First-principles data

Q: What does r²SCAN+rVV10 give for the point defect Mn_{Cr} in CrSc2H6 in Fm-3m, no. 225 (1 in 4)?
A: The substitution energy is -0.36 eV.

Task: estimate the r²SCAN result for a Ni3Fe2Mn5(110) slab in P4/mmm, no. 123 (6.0 Å film).
Answer: density of states within about 0.2 eV of the Fermi level 0.640 states/eV per atom, spin polarisation near the Fermi level -39.69 % and largest spin moment on one atom 3.942 μB

Q: What does PET-OMAD-S (machine-learned potential) give for Na3AsS4 (sodium thioarsenate) in Pmn2_1, no. 31?
A: The energy of formation is -0.71 eV per atom.

Q: What does PBEsol give for a neutral Mo vacancy (site 2 of 2) in Ta4WMo3 in Pmmm (32-atom cell)?
A: The density of states within about 0.4 eV of the Fermi level is 0.802 states/eV per atom.

Task: estimate the HSE06 result for the neutral point defect V_{Te} (5-fold site) in Nb2Te3 in P2_1/m, no. 11 (30-atom cell).
Answer: density of states within about 0.4 eV of the Fermi level 0.351 states/eV per atom

Q: What does PBEsol give for ZnKRb3P2 in R3m, no. 160?
A: The energy of formation is -0.35 eV per atom.

Task: estimate the TM result for the (100) surface of NiAgCu2 in I4/mmm (9.3 Å film).
Answer: work function 4.68 eV

Task: estimate the HSE03 result for Mg2VRh5B2 in P4/mbm.
Answer: density of states within about 0.4 eV of the Fermi level 0.274 states/eV per atom, spin polarisation near the Fermi level 15.80 % and largest spin moment on one atom 1.266 μB

Task: estimate the HSE06 result for the neutral point defect V_{Sr} in Zr2HfSrN4 in R3m, no. 160 (32-atom cell).
Answer: density of states within about 0.4 eV of the Fermi level 0.178 states/eV per atom

Q: What does r²SCAN give for the neutral point defect V_{Pb} (site 2 of 3) in SnCdPb3S5 in Cm, no. 8 (30-atom cell)?
A: The mean outward shift of the defect site's first shell of neighbours is 0.115 Å and the largest shift of a host atom is 0.340 Å.

Q: What does r²SCAN give for Zn substituting for Au (site 1 of 3) in La2Au4Al3Si in P-4m2 (1 in 16)?
A: The density of states within about 0.4 eV of the Fermi level is 0.443 states/eV per atom.

Q: What does PBEsol give for ordered Sn0.5SiGe1.5C in Pmm2, no. 25 (remark: doubtful: the cell and its end members may not have kept one structure)?
A: The energy of mixing from SnSi5C2 and SnGe5C2 in the Pmm2 structure is 14.12 meV/atom.